Calculations on V4SiC3 (P63/mmc) with r²SCAN yield a mean atomic volume of 10.1 Å³ per atom.
Calculations on TaVMn (Imma) with r2SCAN+rVV10 yield a D_calc of 11.26 g/cm3, a cohesive energy of the solid of 5.72 eV/atom and a density of states at the Fermi level of 0.511 per eV per atom.
With r2SCAN+rVV10, we obtain for CuWNO6 (P-1) a largest atomic magnetic moment of 0.68 Bohr magnetons, a saturation magnetization of 0.00 T and a ferromagnetic stabilization energy relative to the lowest competing magnetic order of -12 meV per magnetic atom.
Calculations on Ti8C3N (P63mc) with r²SCAN yield a bulk modulus K of 164 GPa.
With PBEsol+DMFT at 600 K, we obtain for KNiO2 (P-1) (double counting: following, bands: pbesol, kelvin: 600) a magnetic-ion contribution to the states at the poorer edge of that gap of 51 %.
Calculations on V2CoGeSb (P-6m2) with r²SCAN yield a D_calc of 7.40 g/cm3, an energy relative to competing phases of 112 meV/atom, a cohesive energy of the solid of 4.31 eV/atom and a density of states at the Fermi level of 1.13 per eV per atom.
With diffusion Monte Carlo on cohesion (with LDA's fixed nodes, against r2SCAN), we obtain for B3O3N (Cm) a diffusion Monte Carlo correction to the cohesive energy of -0.02 eV/atom.
With r2SCAN-L, we obtain for K2Pd3Ge (R-3m) a formation energy per atom of -0.25 eV/atom.
Calculations on Y4MoFe7Si8 (C2) with r²SCAN yield a mean atomic volume of 15.9 Å³ per atom.
With r²SCAN, we obtain for Cd3P2 (R-3) a D_calc of 5.55 g/cm3, an energy relative to competing phases of 74 meV/atom and a cohesive energy of the solid of 2.08 eV/atom. In the lab, Cd3P2 (tetragonal Zn3P2 type, P42/nmc) shows a density of 5.6 g/cm³ (X-ray).
With r2SCAN+rVV10, we obtain for BaRuI6 (P-1) a formation energy per atom of -0.80 eV/atom.
Calculations on Ba3Sb2 (Pnma) with r2SCAN+rVV10 yield a calculated energy gap of 0.76 eV.